Crystal  Functional  Remark  0 K thermochemical limit for the reaction [eV]
gas-phase dissociative electron attachment e⁻ + SiF3(NEtMe) → SiF3⁻ + NEtMe  B2GP-PLYP-D3(BJ)//ωB97X-D3(BJ)  not checked against measurements  2.18